The ligand transfer F* + AlF(CH3)2 → CH3* + AlF2(CH3), which hands CH3 to a top Si atom (originally bonded to 3 O and 1 F) on α-cristobalite SiO2(101) with an F coverage of 4.9 nm⁻² (1.63 nm² surface cell) was studied in RPBE//r2SCAN+rVV10 (remark: r2SCAN+rVV10 missed its lab check on barriers; a higher saddle may lie on the way), where its reaction barrier with respect to the adsorbed reactant equals 0.99 eV, its transition state energy with respect to the separated reactants equals 1.03 eV, its ETS − E_products(ads) equals 1.60 eV and its effective barrier including desorption, defined as the largest rise from any state to a later state equals 1.03 eV.